First-principles data

formula & symmetry & system & measured & method & remark & result \\
\hline
Cu1 Ni2 Ta1 & Pmmn & - & - & r2SCAN meta-GGA & - & density of states N(E) averaged over approximately E$_F$ ± 0.4 eV 0.530 states/eV per atom \\
Ge2 Ni2 Zr1 & P4/nmm & silicon-for-germanium substitution (5-fold site), 1 in 16 & - & HSE06 hybrid DFT & - & density of states N(E) averaged over approximately E$_F$ ± 0.4 eV 0.366 states/eV per atom \\
Ba2Pt3ZnSi4 & C222 & - & - & HSE06 hybrid DFT & - & density of states N(E) averaged over approximately E$_F$ ± 0.4 eV 0.373 states/eV per atom \\
O6 Sn1 V2 & P-31m & - & - & WC & - & density of states N(E) averaged over approximately E$_F$ ± 0.4 eV 0.459 states/eV per atom; near-E$_F$ spin polarization 78.90 %; maximum spin magnetic moment on a single atom 0.718 μB \\
Au2 Nb1 & P6/mmm & rhenium-for-gold substitution, 8.33% Re & - & DFT (PBEsol) & - & density of states N(E) averaged over approximately E$_F$ ± 0.4 eV 0.542 states/eV per atom \\
Al1 Co2 Si2 & P-3m1 & - & - & DFT-LDA & - & density of states N(E) averaged over approximately E$_F$ ± 0.4 eV 0.329 states/eV per atom \\
3R-TaS$_2$ & - & - & - & r2SCAN+rVV10 & - & density of states N(E) averaged over approximately E$_F$ ± 0.4 eV 0.617 states/eV per atom \\
Au2 Ge2 Sc1 Y1 & P3m1 & silver-for-gold substitution (7-fold site), 1 in 8 & - & rev-vdW-DF2 & doubtful: the average over energy may be far from the value at the Fermi level itself, and can even change the other way & density of states N(E) averaged over approximately E$_F$ ± 0.4 eV 0.392 states/eV per atom \\
L12 Fe$_3$Pt & Pm-3m & - & ordered moment = 2.7 μB (ordered fcc, for Fe) & PBEsol+SOC & - & density of states N(E) averaged over approximately E$_F$ ± 0.4 eV 1.242 states/eV per atom; maximum spin magnetic moment on a single atom 2.561 μB; largest single-atom μ$_{orb}$ (magnitude) 0.081 μB \\
La6Sc3CoPt5 & Cmmm & close pair & - & HSE06 hybrid DFT & - & density of states N(E) averaged over approximately E$_F$ ± 0.4 eV 0.788 states/eV per atom \\
Al6 Nb1 Ti5 & Immm & zinc-for-aluminum substitution (next to 4 Al, 2 Nb and 6 Ti), 1 in 18 & - & r2SCAN+D3(BJ) & - & density of states N(E) averaged over approximately E$_F$ ± 0.4 eV 0.725 states/eV per atom \\
S3 Sb1 Sc4 & P6$_3$/mmc & manganese-for-antimony substitution, 1 in 6 & - & r2SCAN+rVV10 & - & density of states N(E) averaged over approximately E$_F$ ± 0.4 eV 0.488 states/eV per atom; near-E$_F$ spin polarization -1.52 %; M$_{tot}$ per cell 4.334 μB; maximum spin magnetic moment on a single atom 4.488 μB \\
C2 Mo1 Ta3 & P3m1 & - & - & BEEF-vdW & - & density of states N(E) averaged over approximately E$_F$ ± 0.4 eV 0.346 states/eV per atom \\
rock-salt InAs & - & - & - & SCAN & - & density of states N(E) averaged over approximately E$_F$ ± 0.4 eV 0.541 states/eV per atom \\
TaVMn2Ir2Al2 & P-4m2 & neutral Mn-on-Ta antisite, 32-atom cell & - & r2SCAN meta-GGA & doubtful: the run may have ended in a false, metastable or unconverged electronic or spin state & density of states N(E) averaged over approximately E$_F$ ± 0.4 eV 0.455 states/eV per atom; near-E$_F$ spin polarization -34.06 %; M$_{tot}$ per cell 8.012 μB; maximum spin magnetic moment on a single atom 3.775 μB \\
Ir7 Ru1 & Fm-3m & neutral vacant ruthenium site, 32-atom cell & - & HSE06 hybrid DFT & - & density of states N(E) averaged over approximately E$_F$ ± 0.4 eV 0.700 states/eV per atom \\